Simulation summary

| compound | space group | case | functional | remark | result |
|---|---|---|---|---|---|
| Si | - | Co_i–C_Si complex, most favourable atomic arrangement for each defect charge | HSE | - | formation energy relative to the unstrained crystal at -1.5% hydrostatic volume strain, defect charge 0 -223 meV; formation energy relative to the unstrained crystal at +1.5% hydrostatic volume strain, defect charge 0 216 meV; formation energy shift for q = 0 under -2% in-plane biaxial strain on (001), energetically preferred orientation -519 meV; formation energy shift for q = 0 under +2% in-plane biaxial strain on (001), energetically preferred orientation 291 meV; E_form(ε = -1%) − E_form(ε = 0), uniaxial σ ∥ [110], q = 0, lowest-energy orientation -138 meV; E_form(ε = +1%) − E_form(ε = 0), uniaxial σ ∥ [110], q = 0, lowest-energy orientation 68 meV |
| the aqueous oxidation of the Ge-Ge bond of GeH3-GeH3 (a cluster model of germanium) by H2O2 with HF | - | 3 further explicit waters, etchant at 1 mol/L, its parts already together, one-step oxidation | ωB97M-V/C-PCM//B3LYP-D4 | this method missed its lab check | Gibbs free energy of the reactant complex relative to the separated reactants at 25 °C 41.2 kJ/mol; G_rel of the product complex (25 °C, reference: infinitely separated reactants) -328.1 kJ/mol |
| In replacing P near the interface between pseudomorphic In0.5Ga0.5As and the InP(001) substrate | - | 8.1-Å depth into InP relative to interface 1, bonded to 4 In atoms | HSE | one site in one model; this method missed its lab check | isotropic In-115 hyperfine coupling constant of the atom with the largest spin density, charge state 0 -143.2 MHz |
| In-Ga-Zn oxide (amorphous, 1:1:2 metal atomic ratio) | - | In atom (bonded to 6 O at 2.10 to 2.32 Å), non-defective cell, melt-quench realization 8 | r²SCAN | such values missed their lab check, which had only other elements; a learned potential made the glass | ¹¹⁵In NMR quadrupolar coupling parameter C_Q -129 MHz; quadrupolar asymmetry 0.73 |
| gaseous AuMe2(PMe3) | - | name: dimethyl(trimethylphosphine)gold | G0W0@ωB97X-D3(BJ)//ωB97X-D3(BJ) | not checked against measurements | binding energy of the occupied level numbered 25 from the HOMO, degenerate sets counted once 23.1 eV; binding energy of the occupied level numbered 26 from the HOMO, degenerate sets counted once 25.0 eV |
| bilayer of α-In2Se3-type In2Te3 (fourfold side down) sliding from AbBcA BcCaB to AbBcA CaAbC stacking | - | stacking written from the bottom layer up, anion sites capitalized | rev-vdW-DF2 | not checked against measurements; rough, as the gap is nearly or fully closed; a layer's own planes slip at some shifts, so it may keep its form only by symmetry | change in the electrostatic potential step (top vacuum minus bottom vacuum) 26.4 mV; switchable P_2D (half the absolute change in vertical dipole per area) 0.117 pC/m |
| Al3Cu2 | P-3m1 | isolated [0001] nanowire with a diameter of 0.86 nm, made, wire stoichiometry Al12Cu8, 20 atoms in the 1D unit cell | r²SCAN | - | average relaxation-induced bond strain with respect to the ideal as-cut geometry -0.7 %; maximum internuclear distance across the wire 7.1 Å |
| amorphous In-Ga oxide (In:Ga = 2:1) | - | O atom (bonded to 2 In and 2 Ga; 2.51 Å from the defect) at interstitial H (charge +1; as a hydroxyl; nearest metals Ga at 2.4 Å, Ga at 2.4 Å, Ga at 2.4 Å, In at 2.8 Å and In at 2.9 Å) | HSE06 on r²SCAN geometries | such values missed their lab check; a learned potential made the glass | C_Q(¹⁷O) -1.99 MHz |
| reaction of HCl with the hafnium silicate model compound Hf(OH)3-OSi(OH)3 to break the Hf–O bond under aqueous conditions | - | 3 additional explicit water molecules, 1 M preassociated etchant, incoming ligand binds to the metal first | ωB97M-V/SMD//B3LYP-D4 | this method missed its lab check; the metal has fewer neighbors than in many solids, so may react far more easily than its film; the metal may hold too few waters; ωB97M-V's barriers on metals are below measured ones; forms with a further bridge, which can be much lower, were left out | decadic logarithm of the Eyring–Polanyi rate per bond in s⁻¹ at 25 °C with the pre-formed etchant complex at 1 mol dm⁻³ 0.8 |
| gas-phase abstraction Ti(N(CH3)2)2Cl2 + H → Ti(N(CH3)2)2Cl + HCl | - | - | r²SCAN-D4//ωB97X-D3(BJ) | the same calculation in ωB97M-V missed its lab check on transition metals' reaction enthalpies | enthalpy of reaction at 298 K 31.2 kJ/mol |
| gaseous SbHF2 | - | name: difluorohydridoantimony | binary-encounter-Bethe (BEB) theory on G0W0 levels//ωB97X-D3(BJ) | not checked against measurements | ionization rate constant K_iz for Maxwellian electrons at T_e = 2 eV 8.1e-17 m³/s; ionization rate constant K_iz for Maxwellian electrons at T_e = 3 eV 8.1e-16 m³/s; ionization rate constant K_iz for Maxwellian electrons at T_e = 5 eV 6.3e-15 m³/s; ionization rate constant K_iz for Maxwellian electrons at T_e = 10 eV 3.8e-14 m³/s |
| cluster of 2 Re atoms on a single layer of 1T-PtSe2 | - | putative global minimum, unreacted with the surface | r²SCAN+rVV10 | this method missed its lab check; rests on an intact structure that is metastable against reacting with the surface | E_b = [n E_adatom/slab − E_cluster/slab − (n − 1) E_slab]/n 1.03 eV; dissociation energy for loss of one atom as an isolated adatom 2.05 eV; formation energy per atom with respect to bulk metal 4.74 eV; average energy per atom needed to remove all atoms of the cluster from the surface to vacuum as free atoms 3.22 eV |
| α-cristobalite SiO2(101) with 4.9 × 10¹⁴ F atoms per cm² | - | etch step (*O)2SiF2 + F(g) → (*O)SiF3 + *O• (F• breaking the Si-O back bond, from the Si side; once the site has reacted with 1 HF), cell area 1.63 nm² | transition-state theory on HSE06-D3(BJ)//r²SCAN+rVV10 | this method missed its lab check on barriers; a barrierless path may exist; semilocal DFT tends to lower or remove radicals' barriers | log10 of the kinetic constant in s⁻¹ for the adsorbed molecule passing over the barrier at 25 °C 10.1 |
| reaction Ru(CH2CHCHCH2)(PhEt)* → Ru(PhEt)* + CH2CHCHCH2* on Ru(0001) precovered with 7.5 CO per nm² | - | 1.59 nm² cell, PhEt: ethylbenzene | harmonic transition-state theory on r²SCAN+rVV10//rev-vdW-DF2 | the same calculation in rev-vdW-DF2 missed its lab check on clean surfaces' barriers; a lower path may have been missed; only an estimate, as no saddle converged; may be too fast, as any rise to the separated fragments isn't counted | log10 of the reactive uptake coefficient at 300 °C, excluding site blocking by the layer -0.4 |
| GaN | - | H_i–Sn_Ga complex, net spin moment: 1 μB for charge +1, 0 μB for charge 0, metastable defect configuration for charge 0 | HSE | one charge is never the lowest (negative U); such values missed their lab check | E_rel (q = +1, from the q = 0 geometry) 0.80 eV; dimensionless Huang–Rhys coupling constant S for the defect relaxing in charge state +1 from its charge 0 geometry 20; effective phonon frequency ħΩ for charge state +1 in the +1/0 configuration coordinate diagram 35 meV; E_rel (q = 0, from the q = +1 geometry) 0.83 eV; dimensionless Huang–Rhys coupling constant S for the defect relaxing in charge state 0 from its charge +1 geometry 20; effective phonon frequency ħΩ for charge state 0 in the +1/0 configuration coordinate diagram 37 meV |
| a-GaZnO (Ga:Zn = 5:1) | - | O atom (bonded to 2 Ga and 1 Zn; 2.80 Å from the defect) (the higher in coupling of 2 such) at interstitial H (charge -1; as H on metal; nearest metals Zn at 1.6 Å, Ga at 1.8 Å, Ga at 2.7 Å, Ga at 2.8 Å and Ga at 2.8 Å) | HSE06 on r²SCAN geometries | such values missed their lab check; a learned potential made the glass; usually not the lowest form at this charge | C_Q(¹⁷O) 5.47 MHz |
| the reaction SiI2* → SiI* + I* on Si-terminated HfSi(210) (axes b < c < a) | - | - | rev-vdW-DF2 | not checked against measurements | reaction energy with each species adsorbed separately -0.08 eV |
| a shorted capacitor of tetragonal (P4mm) BaTiO3 (001) between Pt(001) electrodes | - | 17 cation planes thick, ending in TiO2, fcc Pt strained to fit the film, abrupt single-domain model, with Al in place of all the outermost cations at its top interface, polarized toward the top interface, reached by spontaneous reversal from the opposite polarity | r²SCAN+rVV10 | not checked against measurements; carriers spilled into the film in r2SCAN+rVV10, so barriers and fields reflect a pinned band edge, not the interface; carriers spilled into the film in r2SCAN+rVV10, so barriers and fields reflect a pinned band edge, not the interface in the reference capacitor | shift of the top interface's electron barrier from the stoichiometric interface's (with the stoichiometric capacitor polarized the opposite way) -0.50 eV |
| gas-phase TS for protolytic formation of IrCl2F4 from IrClF5 and HCl with release of HF | - | quartet path, step 2 of 2 | ωB97X-D3(BJ) | - | separation of the hydrogen and fluorine atoms between which the reaction forms a bond 0.95 Å; Mayer bond order for the hydrogen–fluorine bond established in the course of the reaction 0.89 |
| amorphous In-Ga-Zn oxide (In:Ga:Zn = 3:1:1) | - | Zn atom (bonded to 5 O at 1.98 to 2.17 Å), defect-free, quenched sample 7 | r²SCAN | such values missed their lab check; a learned potential made the glass | ⁶⁷Zn NMR quadrupolar coupling parameter C_Q 23.2 MHz; quadrupolar asymmetry 0.43 |
| HfAl2O5 glass | - | reaction Al-O + H2 → Al-H + H-O of one molecule with one Al-O bond, attack on the Al of an AlO4 unit at one 1.8 Å bond chosen for a low saddle point, leaving O shared by 3 Al at 120° and 131° to that bond | PBE0-D3(BJ) on r²SCAN+rVV10 geometries | a learned potential made the glass | calculated gamma-point energy gap of the simulation cell before exposure to the molecule 6.58 eV; calculated band gap E_g of the simulation cell (Γ point, pre-reactive complex) 6.70 eV; calculated supercell bandgap at the Γ point in the transition state 6.51 eV; calculated Γ-point electronic gap of the cell in the reaction's final state 6.16 eV |
| RuSi | Pm-3m | diffusion of interstitial Ar, stable configuration: substitutional Ar on the Si sublattice plus the ejected Si atom | PBEsol + harmonic transition-state theory on rescaled r²SCAN geometries and vibrations | not checked against measurements; the small cell strains the interstitial, raising its energy; the small cell strains the saddle, raising its energy; most of the impurity would be trapped at vacancies, so a measured diffusivity would be lower | log₁₀ D (D in m²/s) at 100 °C -25.2; log₁₀ D (D in m²/s) at 400 °C -17.4; log₁₀ D (D in m²/s) at 800 °C -13.8; effective activation energy of diffusivity, −k_B d(ln D)/d(1/T), at 400 °C 1.29 eV; log₁₀[D₀/(m² s⁻¹)] at 400 °C -7.8 |
| NiSi | Pnma | substrate-free layer, 1.28 nm thick, parallel to the (100) plane, 20 atomic planes, both surfaces ending in Si 0.87 Å above the adjacent Ni plane as cut, ordered N overlayer adsorbed on the upper surface at a coverage of 5.4 atoms nm⁻² | r²SCAN | partly reconstructed from the ideal cut; magnetic here, unlike the bulk, perhaps spuriously | separation of atomic planes 1 and 2 from the top after relaxation 1.340 Å; separation of atomic planes 2 and 3 from the top after relaxation 0.196 Å; separation of atomic planes 3 and 4 from the top after relaxation 0.850 Å |
| NiSi2 | Fm-3m | vacancy-mediated Ga diffusion, on the Si sublattice, in a pair with one Si vacancy | r²SCAN | - | Bader charge on Ga in the most stable configuration 0.50 e; magnetic moment of Ga in the lowest-energy state 0 μ_B; ΔV_rel (ground state) -8.1 Å^3; shortest Ga-Ni distance in the lowest-energy state 2.39 Å; shortest Ga-Si distance in the lowest-energy state 2.69 Å |
| fluorinated anatase TiO2(101) carrying 5.2 on-top (terminal) and 5.2 bridging F per square nanometre | - | etch step *TiF + *O + HF(g) + H2O(g) → *TiF-F + *O-H + H2O(g), where F is shared with Ti (HF splitting its H-F bond over TiF and O, with H2O as the proton's relay), at a site with one Ti that starts bonded to O at 1.86, O at 1.93, O at 1.93, O at 1.96, O at 2.00 and F at 1.98 Å, 1.16 nm² cell | HSE06-D3(BJ)//r²SCAN+rVV10 | not checked against measurements; an adsorbed atom ends beneath the surface | reaction energy from separated reactants to separated products at the most favorable site found 0.61 eV |
| a-GaZnO (Ga:Zn = 1:5) | - | Ga atom (bonded to 4 O; 3.45 Å from the defect) at interstitial H (charge -1; as a hydroxyl; nearest metals Zn at 2.3 Å, Zn at 2.5 Å, Zn at 2.8 Å, Zn at 3.0 Å and Zn at 3.4 Å) | LAK on r²SCAN geometries | such values missed their lab check; a learned potential made the glass; metals trap two of the electrons, and in HSE06 such forms are almost never as stable as charge +1; includes a lasting rearrangement of the glass; the sign means little, as η is near 1 | C_Q (e²qQ/h) of ⁷¹Ga -11.2 MHz |
| amorphous Si2N2O with 1.7 × 10¹⁴ NH2/cm², 3.4 × 10¹⁴ OH/cm² and 3.4 × 10¹⁴ NH/cm² | - | etch step (*N)(*O)2Si(NH2) + HF(g) → (*N)(*O)2SiF + NH3(g) (HF replacing NH2, with a neighbouring group of the surface as the proton's relay), at the Si atom initially bonded to two O (1.63, 1.64 Å) and two N (1.71, 1.72 Å), 1.71 Å bond cleaved, 1.18 nm² surface cell | r²SCAN+rVV10 | not checked against measurements; one patch of a glass that a learned potential made; one site of one small amorphous model; the surface is metastable, as it has a lower form | ΔE_ads prior to reaction (< 0 when bound) -0.99 eV |
| a-InZnO (In:Zn = 5:1) | - | Zn atom (neighbours O at 1.96, 2.05, 2.12 and 2.30 Å; H at 1.74 Å; nearest metal Zn at 2.82 Å; 1.74 Å from the defect) at an O vacancy holding one H (charge +1; as H on metal; the missing O was bonded to 2 In and 1 Zn; nearest metals Zn at 1.9 Å, In at 2.2 Å, In at 2.5 Å, Zn at 3.2 Å and In at 3.2 Å) | LAK on r²SCAN geometries | such values missed their lab check; a learned potential made the glass | ⁶⁷Zn NMR quadrupolar coupling parameter C_Q -12.8 MHz; quadrupolar asymmetry 0.54 |
| amorphous In-Zn oxide (In:Zn = 1:3) | - | O atom (of a hydroxyl; neighbours Zn at 1.99 Å (which has 4 O), In at 2.35 Å (6 O), Zn at 2.42 Å (5 O); H at 0.968 Å; 0.97 Å from the defect) at interstitial H (charge -1; as a hydroxyl; nearest metals Zn at 2.4 Å, Zn at 2.7 Å, Zn at 2.7 Å, In at 2.8 Å and In at 2.9 Å) | HSE06 on r²SCAN geometries | such values missed their lab check; a learned potential made the glass; it may ionize in a larger cell; metals trap two of the electrons, and in HSE06 such forms are almost never as stable as charge +1; includes a lasting rearrangement of the glass | C_Q(¹⁷O) -7.14 MHz; quadrupolar asymmetry 0.44 |
| lone Nb atom on a substrate-free pristine 1T-SnS2 single layer | - | - | r²SCAN+rVV10 | this method missed its lab check; may not be converged; a lower state that displaces an atom of the sheet isn't counted | depth of the deepest binding site below the free-atom energy (positive if bound) 5.49 eV; E_f at the lowest-energy site (μ_Nb = bulk Nb) 1.27 eV |
| tetragonal O$_{3}$PbTi | - | Er at the Pb position | HSE | this method missed its lab check on levels | zero-phonon energy for hole capture at a centre of charge 0 2.85 eV; reorganization energy for hole capture by the q = 0 defect 0.85 eV; average phonon energy ⟨ħω⟩ for hole trapping at a defect of charge 0 79 meV; Huang–Rhys factor S (lower bound, hole capture, q = 0) 10.8; ΔE_b (classical, nonradiative hole capture, q = 0) 1.18 eV; emission peak energy for radiative hole capture in charge state 0 2.00 eV |
| H diffusion along the Σ9 (221)[1-10] symmetric tilt grain boundary in bcc Mo | - | - | r²SCAN | this method missed its lab check | interstitial H migration energy along [1-10] 0.51 eV; interstitial H migration energy along [11-4] 0.72 eV |